Calculated properties

- non-crystalline SiO2 with 4.1 surface OH groups per square nanometer, tricarbonyl(cycloheptatriene)molybdenum adsorbed on a full inhibitor layer of butylphosphonic acid (bound by BuPO3H2 + OH* → PC4H10O3* + H2O; 3.4 per nm²), less one molecule per cell,, 1.45 nm² supercell, gas pressure 10 Pa: transition-state theory on HSE06-D3(BJ)//r2SCAN+rVV10 (remark: not checked against measurements; one patch of a glass that a learned potential made; the slab has a lower form; with estimated vibrations) log10 θ_eq of the intact molecule at 250 °C, neglecting reactions -8.0